DFT results

Within PBEsol, Ge-doped polar orthorhombic Hf0.5Zr0.5O2 (Pca2₁) with Ge on 6.25% of cation sites ((001) film, -1% epitaxial strain, one Hf15Zr15Ge2O64 SQS supercell) (remark: not checked against measurements) is found to have a calculated band gap (counting any defect levels) of 3.69 eV.
Within HSE06 on r²SCAN+rVV10 geometries, anatase TiO2 with 2 Lu for Ti and 1 O vacancy in 12 formula units (lowest arrangement found, stress-free, space group P1) (remark: not checked against measurements; 4f levels left out) is found to have a calculated band gap of 4.31 eV.
rutile-structured TiO2 with Ti-site Hf substitution (1 in 8 f.u.) (pseudomorphic (110) layer on MoO2, Cm symmetry) was studied in DD-PBE0 on r²SCAN+rVV10 geometries (remark: not checked against measurements; for one orientation of the dopants), where its calculated band gap equals 3.52 eV.
Within HSE06 on r²SCAN+rVV10 geometries, a bilayer of α-In2Se3-type Ga2S3 (fourfold side down) on α-In2Se3-type Ga2S3 (fourfold side up) in AcBbA CbBaC stacking (sites lettered from the bottom, anions in capitals) (remark: not checked against measurements) is found to have a calculated band gap of 2.63 eV.
Within HSE06 on r²SCAN+rVV10 geometries, the tetragonal (P42/nmc) phase of HfO2 with cation-site V on 6.25% of cation sites and anion-site N on 3.12% of anion sites (σ = 0, single SQS configuration, Hf30V2O62N2) (remark: not checked against measurements) is found to have a calculated band gap (counting any defect levels) of 4.10 eV.
Within r2SCAN, Sn-doped m-Hf0.5Zr0.5O2 (space group P21/c), 6.25 cat.% Sn, with uncompensated O vacancies at 3.12% of O sites (σ = 0, single SQS configuration, Hf15Zr15Sn2O62) (remark: not checked against measurements) is found to have a calculated band gap (counting any defect levels) of 3.12 eV.
Within HSE06 on r²SCAN+rVV10 geometries, Pca2₁ HfO2 with Ce on 12.5% of cation sites, the dopants filling neighbouring cation planes one after another along a (Hf28Ce4O64 cell at zero stress, coherent polarization reversal via the tetragonal structure) (remark: the tetragonal structure is no minimum here, so the path may pass by others) is found to have a calculated band gap (at the transition state) of 4.04 eV.
Y-doped monoclinic ZrO2 (P21/c) with Y on 18.8% of cation sites and charge-compensating vacancies on 4.69% of O sites (σ = 0, single SQS configuration, Zr26Y6O61) was studied in HSE06 on r²SCAN+rVV10 geometries (remark: not checked against measurements), where its calculated band gap (counting any defect levels) equals 5.14 eV.
Within HSE06 on r²SCAN+rVV10 geometries, polar orthorhombic (Pca21) ZrO2 with Ni on 6.25% of the cation sites and compensating vacancies on 3.12% of the O sites (stress-free, one quasi-random Zr30Ni2O62 cell, lowest unconstrained path found for polarization reversal in 32 formula units) is found to have a calculated band gap (at the transition state) of 4.41 eV.
AlN, layered hexagonal, buckling suppressed by constraint, cation-site dopants Mg (25%) and Ta (12.5%) (lattice-matched in plane to wurtzite (0001), biaxially strained by +3%, one SQS supercell (Al30Mg12Ta6N48)) was studied in LDA (remark: the same calculation in HSE06 missed its lab check), where its calculated band gap (counting any defect levels) equals 0.72 eV.
h-BN-like GaN with 8.33% Yb substitution on the cation sublattice, layers constrained to be planar (σ = 0, single SQS configuration, Ga44Yb4N48) was studied in r2SCAN (remark: the same calculation in HSE06 missed its lab check; 4f levels left out), where its calculated band gap (counting any defect levels) equals 1.76 eV.
Within HSE06 on r²SCAN+rVV10 geometries, h-BN-like Al0.67Sc0.33N with 6.25% Hf and 2.08% compensating vacancies on the cation sublattice, constrained to be planar (σ = 0, single SQS configuration, Al28Sc16Hf3N48) (remark: this method missed its lab check) is found to have a calculated band gap (counting any defect levels) of 2.62 eV.